| crystal | symmetry | functional | ωp [eV] | vF,rms [×10⁵ m/s] | resistivity–mean free path product (ρλ) [×10⁻¹⁶ Ω m²] | minimum plasma energy ħω_p [eV] | maximum plasma frequency [eV] | ρ × λ (best axis) [×10⁻¹⁶ Ω m²] |
|---|---|---|---|---|---|---|---|---|
| V2Os3Si2 | R3m | DFT-r2SCAN | 0.49 | 1.79 | 403 | 0.42 | 0.52 | 347 |